Calculated properties

Task: estimate the rVV10 result for rhombohedral cesium germanium trichloride in R3m.
Answer: lattice constant a 7.526 Å and lattice constant c 9.303 Å